DFT results

With a learned potential, quasi-harmonic to first order, on a structure that the potential relaxed and DFT didn't, we obtain for Ti3CAs [Cmcm] an αc (300 K, MLIP) of 5.9 ×10⁻⁶ K⁻¹.
Calculations on mitrofanovite Pt3Te4 [R-3m, No. 166] with rev-vdW-DF2 yield a magnetic moment per atom of 0.00 μB/atom.
Calculations on K2B12H12 [Fm-3, No. 202] with diffusion Monte Carlo on cohesion (with LDA's fixed nodes, against r²SCAN) yield a ΔE_coh (DMC − DFT) of -0.05 eV atom⁻¹.
With DFT-r2SCAN, we obtain for alpha-AlAgO2(01-12) surface a valence band maximum below the vacuum level of 5.31 eV.
Calculations on V4CaO6 [P2_1/m, No. 11] with r²SCAN+U yield a shear modulus of 85 GPa and a tensile modulus of 220 GPa.
With DFT-r2SCAN, we obtain for ordered Sr0.5Ca0.5O2 [C2, No. 5] a theoretical density of 3.83 g/cm^3, an energy relative to competing phases of 13 meV/atom and a crystal binding energy relative to isolated atoms of 4.64 eV atom⁻¹.
With DFT-r2SCAN, we obtain for Mn2SiB2 [P4/mbm, No. 127] a shear modulus of 128 GPa and a tensile modulus of 307 GPa.
With DFT-r2SCAN, we obtain for OsLa6O12 [R-3, No. 148] (remark: the magnetic order is undecided) a magnetic moment per atom of 0.11 μB/atom.
With r²SCAN+rVV10, we obtain for the (111) surface of SiTe [Fm-3m] a surface energy of 0.46 J m-2.
Calculations on Ba2Sn2Bi [Immm] with DFT-r2SCAN yield a formation enthalpy of -0.72 eV atom⁻¹.
With diffusion Monte Carlo on cohesion (with LDA's fixed nodes, against r²SCAN), we obtain for SrCaC2O6 [Pmc2_1, No. 26] a ΔE_coh (DMC − DFT) of -0.07 eV atom⁻¹.
With DFT-r2SCAN, we obtain for TiNbAs [Pnma] a cell volume per atom of 16.7 Å^3/atom.